Calculated properties

PBEsol run on orthorhombic SnAg2BaO4 [I222] finished: mean density of states in a window of roughly ±0.2 eV centred on E_F = 0.054 states/eV per atom, G_H = 20.71 GPa, Hill-averaged Young's modulus = 56.68 GPa, ν_VRH = 0.368, polycrystalline longitudinal sound velocity = 3.809 km s⁻¹, transverse elastic wave velocity in the polycrystal = 1.740 km s⁻¹
PBEsol+SOC run on hexagonal AlPdTi [P6_3/mmc] finished: mean density of states in a window of roughly ±0.2 eV centred on E_F = 0.745 states/eV per atom